Computed values

Formula	Symmetry	Functional	Remark	Ta3Ge4Si2–Hf3Ge4Si2 mixing energy (C222 endmembers as reference) [meV per atom]
Hf2TaGe4Si2	C222	PBE	doubtful: it includes the strain energy of another functional's geometry	-11.65